SiF$_{4}$ adsorbed on the bare (111) facet of Pd, adsorbed without dissociation, 0.95/nm² | r²SCAN+rVV10 | shortest non-bonded adsorbate F to surface Pd distance: 2.94 Å | largest change in silicon-fluorine bond length on adsorption: 0.004 Å